A pair made of substitutional As on the N site and substitutional Fe on the Ga site in GaN (charge -1, spin 2, about C1 symmetry, nucleus: Ga with 4 N at 1.90 to 1.96 Å, 3.27 Å from the atom with the most spin) was studied in r²SCAN on HSE06 geometries, where its e²qQ/h for ⁶⁹Ga equals -16.1 MHz and its Voronoi spin population of the atom equals 0.006 electrons.